Calculated properties

With r²SCAN+rVV10, we obtain for monoclinic AlMnTe4 (space group No. 10) a layer thickness between outermost atomic planes of 3.36 angstrom, a bulk interlayer spacing of 6.02 angstrom and a shortest interlayer contact of 3.68 angstrom.
Calculations on the (01-120) face of rhombohedral Al4CdSSb4 (space group No. 160) (CdS termination above Al4Sb4, from the bulk band edges) with HSE06 yield an E_vac − E_VBM of 5.3 eV.